DFT results

Crystal & Symmetry & System & Functional & ⟨d(O–Si)⟩ (3 neighbors, defect O with the smaller minimum O–Si distance) [Å] & Mean bond length d_O–Si over 3 bonds of the defect O whose shortest bond to Si is the longer of the two [Å] \\
\hline
4H-silicon carbide & P63mc & O replacing C paired with O replacing C, 4H, q = +2, C1 defect symmetry & HSE06 at r2SCAN's lattice & 1.806 & 1.856 \\